First-principles data

| Formula | Space group | System | Method | Remark | Result |
|---|---|---|---|---|---|
| C2 Si3 Ta2 Zr4 | C2 | - | DFT (LDA) | - | density of states N(E) averaged over approximately EF ± 0.4 eV 0.425 states/eV per atom |
| Cu3 Pt2 | Pm | neutral N interstitial, supercell of 30 atoms | vdW-DF-cx | - | density of states N(E) averaged over approximately EF ± 0.4 eV 0.550 states/eV per atom |
| CoPtCu2 | P4mm | Al substituting for Pt, 1 in 8 | DFT-PBEsol | - | density of states N(E) averaged over approximately EF ± 0.4 eV 0.787 states/eV per atom; spin polarisation of the electronic states near the Fermi level -49.89 %; total magnetic moment per cell 13.89 μ_B; maximum local spin moment 1.650 μ_B |
| WP2 | Cmc21 | - | SG4 | - | density of states N(E) averaged over approximately EF ± 0.4 eV 0.189 states/eV per atom |
| C2 Cr1 Mo3 N2 | P3m1 | neutral missing C atom (next to 6 Mo), supercell of 32 atoms | DFT (r2SCAN) | - | density of states N(E) averaged over approximately EF ± 0.4 eV 0.432 states/eV per atom |
| Cu2 Mg1 Zn10 | P-1 | - | hybrid DFT (HSE06) | - | density of states N(E) averaged over approximately EF ± 0.4 eV 0.236 states/eV per atom |
| Ag1 Ba2 In2 | C2/m | substitutional Cd on the In site (3-fold site), substitution level 1/12 | DFT-PBEsol | - | density of states N(E) averaged over approximately EF ± 0.4 eV 0.610 states/eV per atom |
| Fe1 Ru2 Ti3 | P4/mmm | - | hybrid DFT (HSE06) | doubtful: the average over energy may be far from the value at the Fermi level itself, and can even change the other way | density of states N(E) averaged over approximately EF ± 0.4 eV 0.155 states/eV per atom |
| Sr2Cu4Ga3Sn | P-4m2 | Pd substituting for Cu (site 3 of 3), 12.5% Pd | BEEF-vdW | - | density of states N(E) averaged over approximately EF ± 0.4 eV 0.471 states/eV per atom |
| Pd2 Pt1 Zr1 | P4/mmm | - | WC | doubtful: the average over energy may be far from the value at the Fermi level itself, and can even change the other way | density of states N(E) averaged over approximately EF ± 0.4 eV 0.489 states/eV per atom |
| Mg5Pt6Al | Immm | neutral Pt-on-Mg antisite (site 2 of 3), 24-atom cell | SCAN+rVV10 | - | density of states N(E) averaged over approximately EF ± 0.4 eV 0.243 states/eV per atom |
| corundum-type V2O3 | - | substitutional Br on the O site, substitution level 1/24 | DFT-PBEsol | doubtful | density of states N(E) averaged over approximately EF ± 0.4 eV 0.635 states/eV per atom; spin polarisation of the electronic states near the Fermi level 16.89 %; total magnetic moment per cell 10.7 μ_B; maximum local spin moment 1.143 μ_B |